According to SevenNet-l3i5 (machine-learned potential), RhCo5 in #123 has a lowest zone-center optical phonon frequency (negative if imaginary) of 96.02 cm⁻¹.
At the HSE06 level, LaPtAs in #109 (+1.5% (110) biaxial strain) shows a calculated band gap of 0.0 eV.